DFT results

We ran r2SCAN+rVV10 on W(NtBu)2(NMe2)2 adsorbed on amorphous SiO2 with 4.1 Si-CH3 per nm² (molecularly adsorbed at 0.34 per nm²) (remark: one small patch, and a learned potential made the glass) and found that its minimum nonbonded W(ads)···H(surf) distance is 3.27 angstrom.

We ran r2SCAN+rVV10 on W(CO)6 on 2×1-reconstructed Si0.5Ge0.5(100) with both atoms of each dimer capped by one H (molecularly adsorbed at 0.82 per nm²) (remark: one random arrangement of the alloy) and found that its minimum nonbonded W(ads)···H(surf) distance is 3.51 angstrom.